Computed values

Q: What does r²SCAN give for CuGaSn in R-3m?
A: The d_NN(Cu–Ga) is 2.47 Å and the d_NN(Cu–Sn) is 2.64 Å.